SevenNet-l3i5 (machine-learned potential) run on AlSi2TaO8 (space group I-4m2) finished: frequency of the lowest Γ-point optical mode (negative values denote imaginary frequencies) = -93.38 cm-1
PBEsol run on ordered HfSn0.5Si0.25Ge0.25O4 (space group P-4m2), uniaxial strain ε = -1.6% along [110] finished: strain-induced change in total energy = 0.976 meV per atom, uniaxial normal stress (compression negative) = -1.508 GPa
r2SCAN run on Hf2VNbN4 (space group P-6m2) finished: enthalpy of formation = -1.53 eV atom⁻¹
rev-vdW-DF2 run on PbTiCl6 (space group R3) finished: mean atomic volume = 27.5 Å^3/atom
RPBE+D3 run on AgBiCl4, two-dimensional crystal, constrained to the NaBiCl4 lattice finished: valence band maximum below the vacuum level = 6.12 eV
PBE run on MgGa2GeN4 (space group I-4), +1.5% biaxial strain parallel to (001), zero out-of-plane strain finished: calculated bandgap energy = 1.81 eV
LDA run on TlBiS2 (space group R-3m) finished: frequency of the lowest Γ-point optical mode (negative values denote imaginary frequencies) = 52.07 cm-1
PBEsol run on ScAl2BAs4 (space group P3m1) finished: harmonic mean of the directional hole effective masses = 0.366 m0
PBEsol run on rock-salt SnTe (space group Fm-3m), -1% biaxial strain in the (001) plane finished: frequency of the lowest Γ-point optical mode (negative values denote imaginary frequencies) = 37.09 cm-1
PBE run on Hg2AgF3 (space group P-3m1) finished: calculated bandgap energy = 0.00 eV
PBE run on RuRh (space group Pm-3m) finished: electronic density of states near the Fermi level (within about 0.2 eV) = 2.235 states/eV per atom, Fermi velocity averaged over the Fermi surface = 2.779 10⁵ m/s, spin polarization near the Fermi level = -8.45 %, largest atomic spin magnetic moment = 0.186 μ_B, energy per atom referenced to the CuPt-type structure = 463.6 meV per atom
r2SCAN run on Ca2Hg3Sn (space group R-3m) (remark: doubtful: it includes the strain energy of another functional's geometry) finished: enthalpy of formation = -0.37 eV atom⁻¹